Simulation summary

Hg₂ZnTe₃ [No. 44], (010) surface | r²SCAN+rVV10 | E_surf: 0.3 J m⁻²